Simulation summary

SrHfO3 (Cmcm), Ag substituting for Sr (4-fold site), 1 in 8 | SOGGA11 | net spin moment of the cell: 0.996 μB | largest spin moment on one atom: 0.254 μB
MgCdSe2 (P-4m2), P incorporated on the Se sublattice (P_Se), 1 in 16 | PBEsol | net spin moment of the cell: 0.974 μB | largest spin moment on one atom: 0.239 μB
Ca2MnSnSe4 (P2/m), neutral Se vacancy (V_Se) (next to 3 Ca, 2 Mn and 1 Sn), 32-atom cell | PBEsol (remark: doubtful: the moment doesn't fit the electron count, so bands are partly filled on this k-mesh) | net spin moment of the cell: 19.1 μB | largest spin moment on one atom: 4.364 μB
zinc-blende InAs (F-43m), Nb incorporated on the In sublattice (Nb_In), 25% Nb | SCAN | net spin moment of the cell: 1.938 μB | largest spin moment on one atom: 1.574 μB